Calculated properties

crystal & symmetry & functional & result \\
\hline
MgSmNaCl$_{6}$ & P$\bar{3}$1c & r²SCAN+rVV10 & nearest neighbours (Mg–Cl) 2.51 Å; nearest neighbours (Sm–Cl) 2.70 Å; nearest neighbours (Na–Cl) 2.81 Å \\
Al$_{3}$AgLa & Cmcm & r2SCAN meta-GGA & nearest neighbours (Ag–Al) 2.54 Å; nearest neighbours (La–Al) 3.27 Å \\
C$_{48}$H$_{20}$Cl$_{4}$ & P$\bar{1}$ & r²SCAN+rVV10 & nearest neighbours (C–H) 1.08 Å; nearest neighbours (C–C) 1.37 Å; nearest neighbours (C–Cl) 1.73 Å \\
Ac$_{2}$BaRb$_{3}$O$_{6}$ & C2/m & r2SCAN meta-GGA & nearest neighbours (Ac–O) 2.50 Å; nearest neighbours (Ba–O) 2.71 Å; nearest neighbours (Rb–O) 2.91 Å \\
CuYLaSi$_{3}$ & Fmmm & r2SCAN meta-GGA & nearest neighbours (Cu–Si) 2.25 Å; nearest neighbours (Y–Si) 3.13 Å; nearest neighbours (La–Si) 3.17 Å \\
PtSr$_{2}$ & P$\bar{6}$2m & r2SCAN meta-GGA & nearest neighbours (Sr–Pt) 3.11 Å \\
CrCaCsCl$_{6}$ & P312 & r²SCAN+U+rVV10 & nearest neighbours (Cr–Cl) 2.37 Å; nearest neighbours (Ca–Cl) 2.71 Å; nearest neighbours (Cs–Cl) 3.42 Å \\
MgCeNaBr$_{6}$ & P$\bar{3}$1c & r²SCAN+U & nearest neighbours (Mg–Br) 2.69 Å; nearest neighbours (Ce–Br) 2.92 Å; nearest neighbours (Na–Br) 3.03 Å \\
GaCuCa & Imm2 & r2SCAN meta-GGA & nearest neighbours (Cu–Ga) 2.54 Å; nearest neighbours (Ca–Cu) 2.99 Å; nearest neighbours (Ca–Ga) 3.03 Å \\
GaCoMn$_{2}$C & P4/mmm & r2SCAN meta-GGA & nearest neighbours (Co–C) 1.88 Å; nearest neighbours (Mn–C) 1.98 Å; nearest neighbours (Mn–Ga) 2.73 Å \\
Sn$_{2}$TlKCl$_{6}$ & C2/c & r²SCAN+rVV10 & nearest neighbours (Sn–Cl) 2.59 Å; nearest neighbours (K–Cl) 3.14 Å; nearest neighbours (Tl–Cl) 3.21 Å \\
TiZr$_{3}$Hf & Cmcm & r2SCAN meta-GGA & nearest neighbours (Zr–Ti) 2.74 Å; nearest neighbours (Hf–Ti) 2.93 Å; nearest neighbours (Zr–Zr) 3.06 Å \\
Bi$_{2}$Pd$_{9}$Ca & P4/mmm & r2SCAN meta-GGA & nearest neighbours (Pd–Bi) 2.83 Å; nearest neighbours (Pd–Pd) 2.85 Å; nearest neighbours (Ca–Pd) 2.89 Å \\
Zn$_{2}$Au$_{2}$La & P4/nmm & r2SCAN meta-GGA & nearest neighbours (Au–Zn) 2.51 Å; nearest neighbours (La–Zn) 3.39 Å \\
RbCoTaS3 & P21/m & r2SCAN meta-GGA & nearest neighbours (Co–S) 2.24 Å; nearest neighbours (Ta–S) 2.39 Å; nearest neighbours (Rb–S) 3.25 Å \\
Rb$_{3}$Sm(BO$_{3}$)$_{2}$ & P$\bar{3}$m1 & r2SCAN meta-GGA & nearest neighbours (B–O) 1.39 Å; nearest neighbours (Sm–O) 2.34 Å; nearest neighbours (Rb–O) 2.88 Å \\
C$_{13}$H$_{12}$ClNO$_{2}$ & P$\bar{1}$ & r²SCAN+rVV10 & nearest neighbours (C–H) 1.08 Å; nearest neighbours (C–O) 1.21 Å; nearest neighbours (C–N) 1.29 Å; nearest neighbours (C–C) 1.37 Å; nearest neighbours (C–Cl) 1.75 Å \\
Ga$_{2}$MgSr$_{3}$ & P4/mmm & r2SCAN meta-GGA & nearest neighbours (Sr–Ga) 3.33 Å; nearest neighbours (Sr–Mg) 3.66 Å \\
La4Co3Al16 & P4/mmm & r2SCAN meta-GGA & nearest neighbours (Co–Al) 2.41 Å; nearest neighbours (Al–Al) 2.55 Å; nearest neighbours (La–Al) 3.08 Å \\
Ag2ZnCl5 & C2/c & r²SCAN+rVV10 & nearest neighbours (Zn–Cl) 2.26 Å; nearest neighbours (Ag–Cl) 2.46 Å \\
Pb$_{3}$Rb$_{2}$O$_{6}$ & C2/m & r2SCAN meta-GGA & nearest neighbours (Pb–O) 2.22 Å; nearest neighbours (Rb–O) 2.84 Å \\
AuCeGe & P6$_{3}$/mmc & r2SCAN meta-GGA & nearest neighbours (Au–Ge) 2.57 Å; nearest neighbours (Ce–Au) 3.28 Å \\
SnAuLa$_{2}$ & P2$_{1}$/m & r2SCAN meta-GGA & nearest neighbours (Au–Sn) 3.04 Å; nearest neighbours (La–Au) 3.17 Å \\
Au$_{5}$Ca$_{4}$Si$_{2}$ & P2/m & r2SCAN meta-GGA & nearest neighbours (Si–Si) 2.30 Å; nearest neighbours (Au–Si) 2.48 Å; nearest neighbours (Au–Au) 2.80 Å; nearest neighbours (Ca–Au) 3.05 Å \\
Au$_{3}$CaGe$_{2}$ & C2/m & r2SCAN meta-GGA & nearest neighbours (Au–Ge) 2.50 Å; nearest neighbours (Ca–Au) 3.08 Å \\
VCrO$_{3}$ & P1 & r²SCAN+U & nearest neighbours (Cr–O) 1.96 Å; nearest neighbours (V–O) 1.96 Å \\
TlMn2O4 & C2/c & r²SCAN+U & nearest neighbours (Mn–O) 1.95 Å; nearest neighbours (Tl–O) 2.18 Å \\
Al$_{2}$AuPdSr & P4/nmm & r2SCAN meta-GGA & nearest neighbours (Pd–Al) 2.53 Å; nearest neighbours (Au–Al) 2.62 Å; nearest neighbours (Sr–Au) 3.39 Å \\
FeMn$_{3}$Nb$_{2}$ & C2 & r2SCAN meta-GGA & nearest neighbours (Mn–Mn) 2.40 Å; nearest neighbours (Mn–Fe) 2.42 Å; nearest neighbours (Nb–Fe) 2.76 Å \\
CoZrY & P2$_{1}$/m & r2SCAN meta-GGA & nearest neighbours (Zr–Co) 2.53 Å; nearest neighbours (Y–Co) 2.84 Å \\
Ni$_{9}$VSb$_{2}$ & P4/mmm & r2SCAN meta-GGA & nearest neighbours (Ni–Ni) 2.46 Å; nearest neighbours (V–Ni) 2.46 Å; nearest neighbours (Ni–Sb) 2.57 Å \\
Pa$_{2}$Ac$_{3}$N$_{5}$S$_{2}$ & I4/mmm & r2SCAN meta-GGA & nearest neighbours (Pa–N) 2.22 Å; nearest neighbours (Ac–N) 2.85 Å; nearest neighbours (Pa–S) 2.87 Å \\